InBaSiH (space group P3m1, no. 156) by DFT (r2SCAN) → CBM effective mass 0.31 m_0
Ca3LaY3O9 (space group R3) by MACE-MPA-0+D3(BJ) (machine-learned potential) → softest optical mode frequency at q = 0 (negative if unstable) 76.61 cm^-1
TiZn (space group P4/nmm), on the lattice of TiAg by HISS → calculated band gap Eg 0.00 eV
ZnCd2MgS4 (space group R3m, no. 160) by r²SCAN+D4 → hole conductivity effective mass (directional harmonic mean) 0.526 m_0